Computed values

optB88-vdW//rev-vdW-DF2 run on an adlayer of atomic Co on Si-terminated CoSi2(111), 1.12 nm² cell (remark: not checked against measurements; the surface itself rearranges; at best metastable in rev-vdW-DF2; lies above a mixture of thinner and denser layers in rev-vdW-DF2) finished: mean formation energy per adsorbate (13.5 per nm², against Co(s)) = 0.27 eV, mean formation energy per adsorbate (16.1 per nm², against Co(s)) = 0.30 eV, mean formation energy per adsorbate (21.5 per nm², against Co(s)) = 0.32 eV